- Cu3Hf (space group Pm-3m, cubic): r²SCAN volume 14.5 Å³ per atom
- VZn3Cu2 (space group P4/mmm): PET-MAD-S 1.6 (machine-learned potential) volume 12.7 Å³ per atom
- Nb2Ta3W (space group Cmmm, orthorhombic): r²SCAN volume 17.6 Å³ per atom
- CdPb3Sn2S6 (space group Pm), at 6 GPa: r²SCAN volume 22.9 Å³ per atom